At the DFT-PBEsol level, CsNaPdI₂Br₄ (I4̄m2) (remark: doubtful: the cell and its end members may not have kept one structure) shows an energy of mixing ΔE_mix (reference states: Cs₂PdI₂Br₄ and Na₂PdI₂Br₄, both in space group I4/mmm) of 6.197 meV atom⁻¹.